First-principles data

LiAgPb2S3 in Cm / DFT-r2SCAN / bulk modulus: 29 GPa
TaCo2In in P4/mmm / PET-OMat-S (machine-learned potential) / bulk modulus: 145 GPa
Ni2CuSn4 in R-3m / MACE-MPA-0 (machine-learned potential) / bulk modulus: 81 GPa
Ti4NbN4 in I4/m / DFT-r2SCAN / bulk modulus: 263 GPa